When the lutetium-fluorine pair (Lu_Hf–Fᵢ) in monoclinic hafnium(IV) oxide (charge -2) is calculated with r2SCAN (remark: such values missed their lab check), the initial-state O 1s core-level shift ΔEB with respect to the perfect crystal for the atom at 3.1 Å from the defect centre is -0.42 eV, the initial-state O 1s ΔBE referenced to the defect-free host (1 atom, distance to defect center 3.3 Å, algebraic minimum over 2 nonequivalent sites at that distance) is -0.56 eV, the O 1s BE(defective) − BE(pristine), initial state only, single atom, higher-valued of 2 kinds of site at 3.3 Å from the defect centre is -0.50 eV, the initial-state O 1s core-level shift ΔEB with respect to the perfect crystal for the atom at 3.5 Å from the defect centre is -0.62 eV and the initial-state O 1s core-level shift ΔEB with respect to the perfect crystal for the atom at 3.6 Å from the defect centre is -0.53 eV.